CaPdBr6 (R-3) was studied in PBE, where its E_f equals -0.92 eV atom⁻¹.
Within PBE, Ga₈N₅P₃ (P3m1, no. 156) (remark: doubtful: it includes the strain energy of another functional's geometry) is found to have an E_f of 0.20 eV atom⁻¹.